First-principles data

With DFT (r2SCAN), we obtain for Sn substituting for Al in YAlGeO5 in Pbam (1 in 4) a computed max. energy gap near E$_F$ of 3.983 eV and a computed occupied-unoccupied gap of 0.000 eV.
With MS0, we obtain for Ga$_6$AlInSb$_8$ in Fmm2 (well-separated dopants) a computed max. energy gap near E$_F$ of 0.238 eV and a computed occupied-unoccupied gap of 0.238 eV.
Calculations on substitutional Sb on the S site (Sb$_{S}$) (next to 5 Pb and 1 Sr) in Pb$_3$SrS$_4$ in Cmmm (1 out of 16) with hybrid DFT (HSE06) yield a computed max. energy gap near E$_F$ of 1.075 eV and a computed occupied-unoccupied gap of 0.000 eV.
Experimentally, undoped ZnO (zinc blende, F-43m) has a band gap of 3.27 eV. With HSE12, we obtain for substitutional P on the O site (P$_{O}$) in B3 zinc(II) oxide (1 out of 16) a computed max. energy gap near E$_F$ of 1.520 eV, a computed occupied-unoccupied gap of 0.000 eV, a M$_{tot}$ per cell of 1 Bohr magnetons and a maximum atom-resolved spin moment of 0.277 Bohr magnetons.
With PBE0, we obtain for cesium tribromide (CsBr$_3$) in Pnma a computed max. energy gap near E$_F$ of 4.245 eV and a computed occupied-unoccupied gap of 4.245 eV.
Calculations on Al$_3$Ga$_2$InP$_6$ in P3m1 with DFT (LDA) yield a computed max. energy gap near E$_F$ of 0.999 eV and a computed occupied-unoccupied gap of 0.999 eV.
Calculations on substitutional N on the O site (N$_{O}$) in IrCs$_2$OCl$_5$ in Cmcm (1 out of 4) with r2SCAN+rVV10 yield a computed max. energy gap near E$_F$ of 0.895 eV and a computed occupied-unoccupied gap of 0.646 eV.
Calculations on a neutral Ca vacancy (V$_{Ca}$) in CuMg$_2$Ca$_2$P$_3$ in P6$_3$/mmc (supercell of 48 atoms) with hybrid DFT (HSE06) (remark: doubtful: the k-mesh, or the interpolation on it, may be too coarse) yield a computed max. energy gap near E$_F$ of 0.383 eV, a computed occupied-unoccupied gap of 0.000 eV, a M$_{tot}$ per cell of 0.000 Bohr magnetons and a maximum atom-resolved spin moment of 0.000 Bohr magnetons.
With hybrid DFT (HSE06), we obtain for AlPtCoTi in R3m a computed max. energy gap near E$_F$ of 0.599 eV, a computed occupied-unoccupied gap of 0.599 eV and a maximum atom-resolved spin moment of 1.852 Bohr magnetons.
Calculations on substitutional Cr on the vanadium site (Cr$_{V}$) in V$_2$MgP$_2$O$_{10}$ in C2/m (1 out of 6) with HSEsol (remark: doubtful) yield a computed max. energy gap near E$_F$ of 2.432 eV.
With hybrid DFT (HSE06), we obtain for a neutral S vacancy (V$_{S}$) (site 2 of 6) in ZnHg$_5$S$_6$ in P3m1 (supercell of 36 atoms) a computed max. energy gap near E$_F$ of 0.963 eV and a computed occupied-unoccupied gap of 0.963 eV.
With DFT (r2SCAN), we obtain for a neutral N vacancy (site 4 of 8) in In2Ga3Al3N8 in Cm (32-atom cell) (remark: doubtful: the moment doesn't fit the electron count, so bands are partly filled on this k-mesh) a computed max. energy gap near E$_F$ of 1.784 eV and a computed occupied-unoccupied gap of 0.000 eV.
With hybrid DFT (HSE06), we obtain for ZnLaF$_5$ in C2/c a computed max. energy gap near E$_F$ of 7.499 eV and a computed occupied-unoccupied gap of 7.499 eV.
With hybrid DFT (HSE06), we obtain for a neutral interstitial Li atom (Li$_{i}$) in filled skutterudite Fe$_4$ThP$_{12}$ (supercell of 34 atoms) a computed max. energy gap near E$_F$ of 0.308 eV and a computed occupied-unoccupied gap of 0.000 eV.
Calculations on AgNa$_2$SbBr$_6$ in R3 with AM05 yield a computed max. energy gap near E$_F$ of 1.874 eV and a computed occupied-unoccupied gap of 1.874 eV.
Calculations on chromium dinitride (CrN$_2$) in P6$_3$/mmc with hybrid DFT (HSE06) yield a computed max. energy gap near E$_F$ of 0.842 eV and a computed occupied-unoccupied gap of 0.842 eV.